Task: estimate the DFT (r2SCAN) result for an O atom (bonded to 2 In and 1 Ga; 2.65 Å from the defect) at an O vacancy (charge +2; the missing O was bonded to 1 In, 1 Ga and 1 Zn; nearest metals In at 2.3 Å, Zn at 2.4 Å, Ga at 2.7 Å, Zn at 2.9 Å and Zn at 3.5 Å) in low-density amorphous InGaZnO₄ (4.75 g/cm³) (remark: such values missed their lab check; a learned potential made the glass; includes a lasting rearrangement of the glass; the sign means little, as η is near 1).
Answer: C_Q (e²qQ/h) of ¹⁷O -3.67 MHz and quadrupolar asymmetry 0.94

Q: What does DFT (r2SCAN) give for an O atom (bonded to 4 In; 2.63 Å from the defect) at interstitial H (charge -1; as H on metal; nearest metals In at 1.9 Å, In at 2.2 Å, In at 2.6 Å, In at 3.2 Å and In at 3.3 Å) in amorphous mixed oxide of indium, gallium and zinc in the atomic proportions 10:1:1 (remark: not checked against measurements; a learned potential made the glass; usually not the lowest form at this charge; without the cell's charged background, about 0.2 eV higher per unit of positive charge; with the core hole its sign may differ)?
A: The initial-state O 1s core-level binding energy shift relative to the O average in the defect-free film is -0.06 eV and the initial-state O 1s core-level shift (CLS) from the same atom's binding energy in the pristine structure is -0.04 eV.